gaseous tetrakis(trifluorophosphine)nickel (Ni(PF3)4), Ni atom (bonded to 4 P), isolated-molecule calculation by r2SCAN+rVV10 → length of the Ni–P bond 2.07 Å